First-principles data

- LaNb$_{2}$Ni$_{9}$ [C2/m], neutral Ni monovacancy (V$_{Ni}$) (10-fold site), 36 atoms per supercell, pure elements as reference: vdW-DF (remark: doubtful: it includes the strain energy of another functional's geometry) defect formation energy 1.31 eV
- CrRhPt14 [P4/mmm], Ni substituting for Pt (site 5 of 5), 1 in 28: vdW-DF2 (remark: doubtful) net spin moment of the cell 1.798 μB
- ScZr$_{8}$ [I4/mmm]: DFT-r2SCAN lattice constant a 9.684 Å, lattice constant c 4.489 Å, density 6.111 g/cm³, mean distance to the nearest neighbour 3.194 Å, shortest distance between two atoms 3.191 Å
- MnRhAs(11$\bar{2}$0) surface [P6$_{3}$mc], 6.0 Å thick film: DFT-PBEsol density of states within about 0.2 eV of the Fermi level 0.585 states/eV per atom, spin polarisation near the Fermi level 2.05 %, largest spin moment on one atom 3.673 μB